First-principles data

SrVTeO6 in P312 by HSE → computed direct gap E_g^dir 3.06 eV, computed SOC-corrected band gap 3.00 eV